Calculated properties

Task: estimate the MGGAC result for NiCo2Mo [I-4m2, #119].
Answer: density of electronic states g(E) within roughly 0.4 eV on either side of the Fermi level 0.668 states/eV per atom, near-E_F spin polarization 13.11 % and largest local magnetic moment (spin contribution) 1.589 μB

Q: What does HSE06 hybrid DFT give for ordered LaFeSi0.75Ge1.25 [Cm, #8]?
A: The density of electronic states g(E) within roughly 0.4 eV on either side of the Fermi level is 0.358 states/eV per atom.

Q: What does GGA-PBEsol give for ordered Hf0.25Zr0.25Ti0.5Si2 [Pm, #6]?
A: The density of electronic states g(E) within roughly 0.4 eV on either side of the Fermi level is 0.277 states/eV per atom.

Task: estimate the HSEsol result for a neutral In-on-Au antisite in In2AuTi [P4/mmm, #123] (simulation box of 32 atoms).
Answer: density of electronic states g(E) within roughly 0.4 eV on either side of the Fermi level 0.391 states/eV per atom

Q: What does HSE06 hybrid DFT give for a P-on-C substitution (site 6 of 6) in GeSiC3 [Cm, #8] (1/18 substitution)?
A: The density of electronic states g(E) within roughly 0.4 eV on either side of the Fermi level is 0.094 states/eV per atom.

Q: What does vdW-DF give for W2NbS3Te2Se [Cm, #8]?
A: The density of electronic states g(E) within roughly 0.4 eV on either side of the Fermi level is 0.359 states/eV per atom.

Task: estimate the HSE06 hybrid DFT result for a Mo-on-Ti substitution in Nb3Ti2Ge3 [P6_3/mcm, #193] (1/8 substitution) (remark: doubtful: the cells may differ in a second way, such as a distortion that only some of them made, so their differences needn't come from the stated change).
Answer: density of electronic states g(E) within roughly 0.4 eV on either side of the Fermi level 0.533 states/eV per atom

Task: estimate the optB86b-vdW result for neutral interstitial Au in Zn3AgAu12 [P4/mmm, #123] (simulation box of 32 atoms) (remark: doubtful).
Answer: density of electronic states g(E) within roughly 0.4 eV on either side of the Fermi level 0.273 states/eV per atom

Task: estimate the r2SCAN+SOC result for a neutral Au vacancy (next to 10 Au and 2 Ti) in TiAu8 [I4/mmm] (27-atom cell).
Answer: density of electronic states g(E) within roughly 0.4 eV on either side of the Fermi level 0.654 states/eV per atom

Task: estimate the r2SCAN+rVV10 result for a Hf-on-Y substitution in Al5NiY [P4/mmm, #123] (with 16.7% hafnium).
Answer: density of electronic states g(E) within roughly 0.4 eV on either side of the Fermi level 0.300 states/eV per atom

Task: estimate the r2SCAN meta-GGA result for a Hg-on-In substitution in InV4C2Sb [P-6m2, #187] (1/4 substitution).
Answer: density of electronic states g(E) within roughly 0.4 eV on either side of the Fermi level 0.744 states/eV per atom

Q: What does GGA-PBEsol give for a neutral Y vacancy in Y2Ge3 [Immm] (25-atom cell)?
A: The density of electronic states g(E) within roughly 0.4 eV on either side of the Fermi level is 0.437 states/eV per atom.